DFT results

Task: estimate the DFT-HSE06 result for rhombohedral YRhZn₃Cd (space group R3m) (remark: doubtful: it includes the strain energy of another functional's geometry).
Answer: mixing energy relative to YRhZn₄ and YRhCd₄ in the F-43m structure 25.99 meV/atom